Task: estimate the RPA@r2SCAN result for Ta₄InC₂As [P6̄m2].
Answer: E_f -0.57 eV atom⁻¹

Task: estimate the HSE06 result for RbKZnSe [F4̄3m].
Answer: E_f -0.59 eV atom⁻¹

Task: estimate the PET-OMAD-S (machine-learned potential) result for SrCaPtCuAl₄ [P1].
Answer: E_f -0.55 eV atom⁻¹

Q: What does PET-OMat-S (machine-learned potential) give for Zr₄NiPd₃Sn₄ [Fmm2] (remark: doubtful: it includes the strain energy of another functional's geometry)?
A: The E_f is -0.39 eV atom⁻¹.

Task: estimate the r2SCAN result for Zr₃Ti₅Si₈ [Pm].
Answer: E_f -0.84 eV atom⁻¹

Q: What does PET-OMat-S (machine-learned potential) give for NaBaAgTiS₄ [I4̄]?
A: The E_f is -1.28 eV atom⁻¹.

Task: estimate the rev-vdW-DF2 result for Ge₃SeTe₂ [P3m1].
Answer: E_f -0.15 eV atom⁻¹

Q: What does HSE06 give for La₂YIn₃Se₆ [C2/m] (remark: doubtful: it includes the strain energy of another functional's geometry)?
A: The E_f is -1.51 eV atom⁻¹.

Q: What does GAM give for AgInOS [P2₁/c]?
A: The E_f is -0.65 eV atom⁻¹.

Q: What does HSE06 give for KYIn₂Cl₆ [R3] (R3 atomic arrangement with 70% mixed pairs) (remark: doubtful: it relaxed to a cell whose proportions differ from the given one's by over 8%)?
A: The E_f is -1.77 eV atom⁻¹.

Task: estimate the MACE-MPA-0 (machine-learned potential) result for Fe5Pt4Pd [Pmmm].
Answer: E_f -0.20 eV atom⁻¹

Task: estimate the PBEsol result for RbKSe₅ [Cm].
Answer: E_f -0.59 eV atom⁻¹

Q: What does PBEsol give for Fe13Ir3 [P4/mmm]?
A: The E_f is 0.01 eV atom⁻¹.

In the lab, NbS2 (phase not stated) shows a formation enthalpy of -356 kJ/mol (298.15 K).
Task: estimate the r2SCAN+D3(BJ) result for NbS2 [Pa-3].
Answer: E_f -0.89 eV atom⁻¹

Q: What does SevenNet-0 (machine-learned potential) give for HgZn₄Se₂Te₃ [R3m]?
A: The E_f is -0.48 eV atom⁻¹.

Task: estimate the BEEF-vdW result for LiAgPbSe₂ [P2/c] (remark: doubtful: it includes the strain energy of another functional's geometry).
Answer: E_f -0.56 eV atom⁻¹

Q: What does LAK give for Pb₄SSe₂Te [I4̄2m] (remark: doubtful: it includes the strain energy of another functional's geometry)?
A: The E_f is -0.47 eV atom⁻¹.

Task: estimate the HSE06 result for MgGeS₂ [P4/mmm] (remark: doubtful: it includes the strain energy of another functional's geometry).
Answer: E_f -0.82 eV atom⁻¹

Q: What does r2SCAN give for RuIrNi2Al4 [Pmm2]?
A: The E_f is -0.82 eV atom⁻¹.

Q: What does PET-OMat-S (machine-learned potential) give for Ga₂InNAs₂ [P3m1]?
A: The E_f is 0.03 eV atom⁻¹.

Q: What does MACE-MPA-0 (machine-learned potential) give for FeCd2Al3Ga3 [P-62m]?
A: The E_f is -0.01 eV atom⁻¹.

Task: estimate the GAM result for Rh₈Li₃ZnGe₄ [I4/mmm].
Answer: E_f -0.57 eV atom⁻¹

Q: What does r2SCAN+rVV10 give for Ba₆Bi₃O₂ [I4/mmm]?
A: The E_f is -1.77 eV atom⁻¹.

Q: What does BEEF-vdW give for Pt2Co5Ni3 [P3m1] (remark: doubtful: it includes the strain energy of another functional's geometry)?
A: The E_f is 0.05 eV atom⁻¹.